Simulation summary

Formula; Space group; Method; net magnetization [Bohr magnetons per atom]
Fe2Te; P-3m1, trigonal; r²SCAN+rVV10; 1.92
AgMg3Cl8; C2/m; r²SCAN+rVV10; 0.00